Computed values

Ni2H (nickel hydride) (R-3m, No. 166), (11-20)-oriented surface, 3.8 Å thick film
functional: GGA-PBE
magnetic moment per atom: 0.36 Bohr magnetons per atom